The band of the antisymmetric La-O stretch of OH bonded to La (one mode per cell) at the reacting site before the step La-O-H* + Hf(NMe2)4 → La-O-Hf(NMe2)3* + HNMe2 (earlier: LaCp3 binds at O-H and loses Cp as CpH, then H2O replaces the grafted group's Cp with OH, releasing CpH (twice)) on α-cristobalite SiO₂(101) with a single-silanol density of 4.9 nm⁻² (1.6 nm² supercell) was studied in rev-vdW-DF2 (remark: not checked against measurements; other bonds also changed, which the equation doesn't show; less sure, as it couples to atoms that were held), where its infrared intensity per cell for polarization perpendicular to the surface equals 0.2 km/mol.